Calculations on thermal ALD of CoSi on Co/Si-terminated CoSi(100) from Co(Me-amd)2, then SiCl4, then H2 (doses: 10 Pa for 2 s then 100 Pa for 10 s then 100 Pa for 10 s, with 5 s purges, Me-amd: N,N'-dimethylacetamidinate) with a mean-field microkinetic model on r²SCAN+rVV10//rev-vdW-DF2 (worse than guessing on published processes) (remark: this model missed its lab check; growth from the precursor alone may be false; the precursor already loosens a ligand as it lands; the model has no sink for the precursor's carbon, so any that stays limits growth; the precursor may be bound too weakly, as this method favours another spin; the slab's lower magnetic state isn't used; unlimited, CVD-like growth from an endless supply of gas, off the film's composition, with solid C favoured) yield a net per-cycle Co growth at 300 °C of 310 atoms/nm², a net per-cycle Si growth at 300 °C of 1.5 atoms/nm², a net per-cycle Co growth at 400 °C of 5100 atoms/nm² and a net per-cycle Si growth at 400 °C of 1.6 atoms/nm².
Calculations on Co(CH2CHCH2)(CO)3/SiH4/H2 thermal ALD of CoSi2 (dosed in that order) on Si-terminated CoSi2(111) (doses: 10 Pa for 2 s then 100 Pa for 10 s then 100 Pa for 10 s, with 5 s purges) with a mean-field microkinetic model on RPBE//rev-vdW-DF2 (worse than guessing on published processes) (remark: this model missed its lab check; growth from the precursor alone may be false; the model has no sink for the precursor's carbon, so any that stays limits growth; no growth of CoSi2; that may be false, as this functional puts deposition too far uphill) yield a net per-cycle Co growth at 200 °C of 0.00 atoms/nm², a net per-cycle Si growth at 200 °C of 0.00 atoms/nm², a net per-cycle Co growth at 300 °C of 0.00 atoms/nm², a net per-cycle Si growth at 300 °C of 0.00 atoms/nm², a net per-cycle Co growth at 400 °C of 0.00 atoms/nm² and a net per-cycle Si growth at 400 °C of 0.00 atoms/nm².
With a mean-field microkinetic model on optB88-vdW//rev-vdW-DF2 (worse than guessing on published processes), we obtain for thermal ALD of Co on Co(0001) from Co2(CO)8, then HCOOH (doses: 10 Pa for 2 s then 100 Pa for 10 s, with 5 s purges) (remark: this model missed its lab check; the model has no sink for the precursor's carbon, so any that stays limits growth; unlimited, CVD-like growth from an endless supply of gas, with solid C favoured) a net per-cycle Co growth at 100 °C of 90 atoms/nm², a net per-cycle Co growth at 200 °C of 46000 atoms/nm², a net per-cycle Co growth at 300 °C of 170000 atoms/nm² and a net per-cycle Co growth at 400 °C of 160000 atoms/nm².